Calculated properties

Calculations on Zr8Zn in I4/mmm with r²SCAN yield a cell volume per atom of 22.2 Å3/atom. Calculations on Yb2SnTaO6 in C2/m with r²SCAN yield a cell volume per atom of 14.3 Å3/atom.